With r²SCAN, we obtain for ScFe2GaC [Cmcm] a shortest Fe–C bond length of 1.79 Å, a shortest Fe–Ga bond length of 2.39 Å and a shortest Sc–C bond length of 2.48 Å.
Calculations on YWN3 [R3c] with r²SCAN yield a shortest W–N bond length of 1.87 Å and a shortest Y–N bond length of 2.35 Å.
With r²SCAN, we obtain for La2Al2Ge [Cmcm] a shortest Al–Ge bond length of 2.56 Å, an Al–Al nearest-neighbor distance of 2.58 Å, a shortest La–Ge bond length of 3.21 Å and a shortest La–Al bond length of 3.28 Å.
With r²SCAN, we obtain for CaHf2Zn9 [R-3m] a Zn–Zn nearest-neighbor distance of 2.55 Å, a shortest Hf–Zn bond length of 2.95 Å and a shortest Ca–Zn bond length of 3.02 Å.
Calculations on MgNi4In8 [I4/mmm] with r²SCAN yield a shortest Ni–In bond length of 2.71 Å and a shortest Mg–In bond length of 2.93 Å.
With r²SCAN, we obtain for Y5PtGa2 [I4/mcm] a Ga–Ga nearest-neighbor distance of 2.52 Å, a shortest Y–Ga bond length of 2.95 Å and a shortest Y–Pt bond length of 3.12 Å.
Calculations on Cs3CaV2O8 [C2/m] with r²SCAN yield a shortest V–O bond length of 1.69 Å, a shortest Ca–O bond length of 2.36 Å and a shortest Cs–O bond length of 2.94 Å.
With r2SCAN+U, we obtain for BaSrCu2O4 [Amm2] a shortest Cu–O bond length of 1.88 Å, a shortest Sr–O bond length of 2.57 Å and a shortest Ba–O bond length of 2.58 Å.
With r²SCAN, we obtain for La(SO4)Cl [P2_1/c] a shortest S–O bond length of 1.46 Å, a shortest La–O bond length of 2.44 Å and a shortest La–Cl bond length of 2.94 Å.
Calculations on Pm(SeO3)Cl [Pnma] with r²SCAN yield a shortest Se–O bond length of 1.67 Å, a shortest Pm–O bond length of 2.29 Å and a shortest Pm–Cl bond length of 2.81 Å.
Calculations on Ta5CuS [F-43m] with r²SCAN yield a shortest Ta–S bond length of 2.42 Å, a shortest Ta–Cu bond length of 2.65 Å and a Ta–Ta nearest-neighbor distance of 2.84 Å.
With r2SCAN+rVV10, we obtain for Ca3GeSe4 [Pmm2] a shortest Ge–Se bond length of 2.65 Å and a shortest Ca–Se bond length of 2.92 Å.
Calculations on Cs2Bi2ZnS5 [Pnma] with r2SCAN+rVV10 yield a shortest Zn–S bond length of 2.33 Å, a shortest Bi–S bond length of 2.64 Å and a shortest Cs–S bond length of 3.42 Å.
Calculations on TlSr2YCu2O7 [P4/mmm] with r2SCAN+U yield a shortest Cu–O bond length of 1.91 Å, a shortest Tl–O bond length of 2.07 Å, a shortest Y–O bond length of 2.39 Å and a shortest Sr–O bond length of 2.49 Å.
Calculations on ordered LaMg0.75Zn0.25 [P4/mmm] with r²SCAN yield a shortest La–Zn bond length of 3.25 Å and a shortest La–Mg bond length of 3.42 Å.
Calculations on Mn3As [I4mm] with r²SCAN yield a Mn–Mn nearest-neighbor distance of 2.65 Å and a shortest Mn–As bond length of 2.66 Å.
With r²SCAN, we obtain for HfAlB4 [Immm] a B–B nearest-neighbor distance of 1.74 Å, a shortest Al–B bond length of 2.46 Å and a shortest Hf–B bond length of 2.47 Å.
Calculations on BaFeRuO6 [P312] with r2SCAN+U yield a shortest Ru–O bond length of 1.88 Å, a shortest Fe–O bond length of 1.98 Å and a shortest Ba–O bond length of 2.73 Å.
With r²SCAN, we obtain for Mg2Cu3Ge [R-3m] a shortest Cu–Ge bond length of 2.47 Å and a shortest Mg–Cu bond length of 2.90 Å.
With r²SCAN, we obtain for HoCuSi [P6_3/mmc] a shortest Cu–Si bond length of 2.36 Å and a shortest Ho–Cu bond length of 3.02 Å.
Calculations on CuGeO3 [P-1] with r²SCAN yield a shortest Ge–O bond length of 1.71 Å and a shortest Cu–O bond length of 1.89 Å.
Calculations on Ba3CaTiWO9 [P6_3mc] with r²SCAN yield a shortest Ti–O bond length of 1.82 Å, a shortest W–O bond length of 1.87 Å, a shortest Ca–O bond length of 2.24 Å and a shortest Ba–O bond length of 2.87 Å.
With r²SCAN, we obtain for ordered LiNbSe0.5S1.5 [P3m1] a shortest Nb–S bond length of 2.51 Å, a shortest Li–S bond length of 2.54 Å and a shortest Nb–Se bond length of 2.60 Å.
Calculations on Sr4YTe5 [I4/m] with r2SCAN+rVV10 yield a shortest Y–Te bond length of 3.13 Å and a shortest Sr–Te bond length of 3.26 Å.